Computed values

WC-type niobium nitride, under 2.5 GPa pressure
functional: PBEsol
density of states within about 0.2 eV of the Fermi level: 0.117 states/eV per atom

ReMoSe₄, freestanding sheet, under an in-plane biaxial strain of +3%
functional: r²SCAN
density of states within about 0.2 eV of the Fermi level: 0.545 states/eV per atom

Mn3Cu3AsP2 (space group P-62m)
functional: PBE
remark: not the ground state
density: 6.848 g/cm³
mean distance to the nearest neighbour: 2.382 Å
lattice constant a: 6.247 Å
lattice constant c: 3.532 Å
mean distance from the Cu site to its 12 nearest neighbours: 2.679 Å

cubic TiPbLiH₆ (space group F4̄3m, cubic)
functional: HSE06
calculated band gap: 0.00 eV

wurtzite indium antimonide, +1.2% biaxial strain parallel to (112̄0)
functional: HSE06
remark: doubtful: the step to a band edge, which was taken from another method's bands, may not hold here
calculated band gap: 0.00 eV
expt.: unstrained InSb (sphalerite, F-43m): band gap = 0.18 eV (at Γ)

orthorhombic AlGa₃P₄ (space group Pmm2, orthorhombic), [001] axis strained uniaxially by -3%
functional: GFN1-xTB (tight binding)
energy relative to the unstrained cell: 4.232 meV/atom
uniaxial stress, positive in tension: -1.996 GPa

cubic TiSnO₃
functional: PBEsol
volume: 11.9 Å³/atom

trigonal Cd₂MgSSe₂ (space group P3̄m1, trigonal), in the MgPb₂SSe₂ lattice
functional: r²SCAN
calculated band gap: 0.68 eV